Simulation summary

compound & symmetry & system & method & result \\
\hline
LaIrGe & I41md & - & DFT-r2SCAN & density ρ 9.838 g/cm3; mean NN distance 2.668 angstrom; lattice parameter a 4.382 angstrom; lattice parameter c 14.20 angstrom; mean distance d$_{avg}$ of the 3 nearest atoms from the Ir site 2.451 angstrom \\
zinc-blende SnGe & - & at 6 GPa & DFT-PBEsol & density ρ 6.109 g/cm3; mean NN distance 2.566 angstrom; closest interatomic contact involving tin 2.566 angstrom \\
orthorhombic AgS & Pnma, No. 62 & - & DFT-PBE & density ρ 5.300 g/cm3; mean NN distance 2.347 angstrom; lattice parameter a 20.51 angstrom; b lattice parameter 7.570 angstrom; lattice parameter c 4.518 angstrom; average S-site bond length (first coordination sphere) 2.639 angstrom \\
tetragonal HfZr$_3$S$_8$ & I$\bar{4}$2m, No. 121 & - & DFT-PBE & density ρ 4.684 g/cm3; mean NN distance 2.519 angstrom; lattice parameter a 6.246 angstrom; lattice parameter c 12.88 angstrom; mean distance d$_{avg}$ of the 2 nearest atoms from the S site 2.553 angstrom \\
ZrHfSe4 & P-4m2 & - & DFT-PBE & density ρ 6.731 g/cm3; mean NN distance 2.685 angstrom; lattice parameter a 4.629 angstrom; lattice parameter c 6.741 angstrom; mean distance d$_{avg}$ of the 2 nearest atoms from the Se site 2.685 angstrom \\
hexagonal KZnCO$_3$F & P$\bar{6}$m2, No. 187 & - & DFT-r2SCAN & density ρ 3.495 g/cm3; mean NN distance 1.682 angstrom; lattice parameter a 4.976 angstrom; lattice parameter c 4.066 angstrom; mean distance d$_{avg}$ of the 2 nearest atoms from the Zn site 2.033 angstrom \\
monoclinic Ta$_3$NbS$_{10}$ & Cm, No. 8 & - & DFT-PBEsol & density ρ 4.752 g/cm3; mean NN distance 2.338 angstrom; lattice parameter a 9.698 angstrom; b lattice parameter 9.434 angstrom; lattice parameter c 7.686 angstrom; β (conventional cell) 108.1 ° \\
rhombohedral Ag$_2$TaNbO$_6$ & R$\bar{3}$, No. 148 & - & DFT-PBE & density ρ 7.859 g/cm3; mean NN distance 2.093 angstrom; lattice parameter a 5.552 angstrom; lattice parameter c 13.91 angstrom; mean distance d$_{avg}$ of the 3 nearest atoms from the Ag site 2.448 angstrom \\